Calculated properties

the gas-phase reaction Al(vinyl)Cl2 → AlCl2 + vinyl
functional: r²SCAN-D4//PBE0-D3(BJ)
remark: not checked against measurements
enthalpy of bond dissociation at 298 K: 353.8 kJ mol⁻¹

AlOs (Pm-3m), r2SCAN-relaxed structure
functional: r²SCAN
⟨v_F⟩: 8.43 ×10⁵ m/s

a-InGaZnO4, H atom (neighbours Zn at 1.61 Å (which has 4 O), In at 1.98 Å (4 O); nearest O at 2.42 and 2.44 Å) with the most spin in its sphere at interstitial H (charge 0; as H on metal; nearest metals Zn at 1.6 Å, In at 2.0 Å, Zn at 2.5 Å, Zn at 2.7 Å and Ga at 3.0 Å)
functional: r²SCAN
remark: a learned potential made the glass; the structure isn't a minimum in HSE06; this form is never the stable one in HSE06
s contribution to the local spin moment in the PAW sphere: 0.125 electrons

hydroxylated α-quartz SiO2(0001) (9.7 geminal OH/nm²), Al atom (bonded to 2 C and Cl, and to O of the surface) of intact adsorbed AlMe2Cl, coverage 0.70 × 10¹⁴ cm⁻²
functional: r²SCAN+rVV10
shortest Al–C bond: 1.95 Å
longest Al–C bond: 1.96 Å
internuclear distance of the aluminum-chlorine bond: 2.20 Å
adsorbate–substrate bond distance d(Al–O): 1.95 Å
height above the topmost non-hydrogen atom of the adsorbate-free surface: 1.8 Å

cyclo[C(CH2CH3)CH2CH2CH2CH]* → cyclo[C(CH2CH3)CH2CH2CHCH]* + H* on the Si-terminated (111) surface of CoSi2
functional: rev-vdW-DF2
C–H distance in the transition state, breaking bond: 1.45 Å
ν_imag of the transition state (magnitude, slab frozen): 975 cm^-1
net Bader charge of the adsorbate at the transition state: -0.28 e
ΔZPE‡ (forward): -0.18 eV

electron-attachment-induced cleavage of vapor-phase COF2 into neutral CF2 and the atomic oxygen anion
functional: B2GP-PLYP-D3(BJ)//ωB97X-D3(BJ)
remark: not checked against measurements
thermochemical threshold E_th(0 K): 5.40 eV

(110) BCC W/(111) FCC Ir stack, listed bottom to top, common cell with 14:15 surface unit cells, peak strain 1.4%, successive crystals' close-packed directions rotated 11°
functional: GGA-PBEsol
remark: the same calculation in r2SCAN missed its lab check; an idealized interface
work of adhesion between the lower W and the upper Ir: 5.75 J/m²

Mo(110), with half a layer of O in threefold hollows (2×1), C atom (in C2H5S; bonded to 3 H and C) of reacted EtSH (split into C2H5S (on Mo) and H (on Mo)), coverage 0.89 per nm²
functional: PBEsol ΔSCF on r²SCAN+rVV10 geometries
remark: not checked against measurements; other products may be lower; the hole is probably overscreened in this small cell
core-level C 1s binding-energy shift (relative to C bonded to 3 H and C in gaseous EtSH, after adding the adsorbate-free surface's work function): -0.84 eV